DFT results

r2SCAN+rVV10 gives NaCl-type neptunium monotelluride an energy of formation of -1.25 eV per atom.
r²SCAN predicts that GaTi2N in #194 has an energy of formation of -1.33 eV per atom.
r2SCAN+rVV10 predicts that Ga7InHg4O16 in #26 has an energy of formation of -1.60 eV per atom.
r²SCAN gives Mn5B6 in Cmmm an energy of formation of -0.42 eV per atom.
r²SCAN gives CoSc6Te2 in #189 an energy of formation of -0.69 eV per atom.
PBEsol predicts that Ir6Er2B in #225 has an energy of formation of -0.70 eV per atom.
r²SCAN gives CoHf8Si3 in #89 an energy of formation of -0.60 eV per atom.
r2SCAN+rVV10 predicts that Al2Hg5Te8 in #119 has an energy of formation of -0.29 eV per atom.
r²SCAN gives Zr5Si4 in P41212 an energy of formation of -0.95 eV per atom. Experiment gives it a formation enthalpy of -195.3 kcal/mol (298 K).
r²SCAN predicts that KC9 in P-62m has an energy of formation of -0.03 eV per atom.
r²SCAN gives Al2IrNi4Ti in #139 an energy of formation of -0.60 eV per atom.
r²SCAN predicts that alpha-gallium(III) oxide in #167 has an energy of formation of -2.07 eV per atom. Experimentally, Ga2O3 (monoclinic, C2/m) has a formation enthalpy of -2.2576 eV/atom (298 K).